First-principles data

compound & system & method & remark & NQCC C_Q for ¹⁷O [MHz] \\
\hline
low-density amorphous InGaZnO$_4$ (4.75 g/cm³) & O atom (bonded to 2 In and 1 Ga; 3.81 Å from the defect) at an O vacancy holding one H (charge +1; as H on metal; the missing O was bonded to 1 Ga and 2 Zn; nearest metals Ga at 1.8 Å, Zn at 2.1 Å, Zn at 2.8 Å, In at 3.1 Å and Ga at 3.7 Å) & HSE06 on r2SCAN geometries & such values missed their lab check; a learned potential made the glass; the sign means little, as η is near 1 & -4.30 \\